## Sc2NiAg [P4/mmm]
r2SCAN+rVV10 results
formation energy from the elements: -0.38 eV atom⁻¹